First-principles data

Hf<sub>3</sub>S<sub>3</sub>Se<sub>2</sub>Te in No. 8, atomically thin sheet, number of layers: 2
functional: HSE06+D3
calculated band gap: 0.66 eV